DFT results

With DFT (PBE), we obtain for β-niobium subnitride in P$\bar{3}$1m, #162 a volume of 14 Å³ per atom.